Calculated properties

Crystal; Case; Theory; Remark; Absolute height of the 1st of 3 peaks in the oxygen K-edge absorption spectrum [Mb]; X-ray absorption cross-section σ at the 2nd of 3 O K-edge peaks [Mb]; Absolute height of the 3rd of 3 oxygen K-edge absorption peaks [Mb]
non-crystalline InGaZnO4; "O atom (neighbours Ga at 1.83 Å (which has 4 O), Ga at 1.92 Å (4 O), In at 2.28 Å (4 O); 2.8 Å from the defect) at an O vacancy (charge 0; the missing O was bonded to 2 In and 2 Ga; nearest metals In at 1.6 Å, Ga at 2.0 Å, Ga at 2.4 Å, In at 2.6 Å and Zn at 2.9 Å), spectral broadening 1 eV, measured ZnO peak used as the energy calibration standard"; LAK with a full core hole on r²SCAN geometries; "not checked against measurements; a learned potential made the glass"; 0.72; 0.78; 0.63